Calculated properties

Formula	Symmetry	Method	Width of the hyperbolic range of photon energy [eV]	Chroma C*	Lightness L*	Redness a*	Yellowness b*	Least plasma energy over polarisations [eV]
Dy2Sc3S6	P-31c	DFT-r2SCAN	0.00	12	42	12	1	2.35